Calculations on the V_O-Sc_Zr associate in m-ZrO2 (charge 0, spin 1/2, on the O site with 3 Zr at a mean 2.09 Å, about C1 symmetry, nucleus: O with 4 Zr at 2.16 to 2.28 Å, 2.21 Å from the atom with the most spin) with DD-PBE0 on HSE06 geometries yield an isotropic ¹⁷O hyperfine coupling a of -5.25 MHz, an axial ¹⁷O hyperfine coupling b (A∥ = a + 2b) of -1.27 MHz, a quadrupole coupling eQVzz/h of ¹⁷O of -0.55 MHz and a net spin on the atom (in its Voronoi cell) of 0.009 electrons.
With DFT-r2SCAN, we obtain for Pt diffusing by the vacancy mechanism in Ru2Al3 (I4/mmm) (occupying the Ru lattice site, associated with a missing Ru atom) a Bader charge of Pt (at the transition state) of -2.92 e, a magnetic moment of Pt (at the transition state) of 0 μB, a relaxation volume (at the transition state) of 5.3 Å³, a shortest Pt-Al distance (at the transition state) of 2.53 Å and a shortest Pt-Ru distance (at the transition state) of 2.99 Å.